DFT results

At the PBEsol level, Sc5IrIn4 in P4/mmm shows a volume of 20.6 Å³/atom.

At the r2SCAN level, V5Mo2 in No. 139 shows a volume of 13.9 Å³/atom.

According to SG4, VMo3 in No. 225 (at 5 GPa) has a volume of 14.5 Å³/atom.

According to r2SCAN, Sr4Zr4O11 in Amm2 has a volume of 14.7 Å³/atom.

At the SevenNet-l3i5 (machine-learned potential) level, RbPdF6 in No. 166 shows a volume of 16.6 Å³/atom.

At the PET-OMat-S (machine-learned potential) level, ordered ZnTe0.25S0.25Se0.5 in No. 8 (under uniaxial strain of +1.2% in the [010] direction) shows a volume of 24.3 Å³/atom.

According to PET-OMat-S (machine-learned potential), Y2TaNb3Ge4 in C222 has a volume of 19.8 Å³/atom.

At the PBEsol level, TaZr2SiGe in No. 26 shows a volume of 17.6 Å³/atom.